compound, space group, functional, remark, formation energy [eV per atom]
NbFe6Sn6, P6/mmm, vdW-DF-cx, doubtful: it includes the strain energy of another functional's geometry, 0.05
PbCdTe₂, "Pmn2₁, orthorhombic", rev-vdW-DF2, -, -0.23
KLaZr2O6, Amm2, DFT-r2SCAN, doubtful: it includes the strain energy of another functional's geometry, -3.54
Sc₂InYN₄, "Cmmm, orthorhombic", PET-OMat-S (machine-learned potential), -, -1.31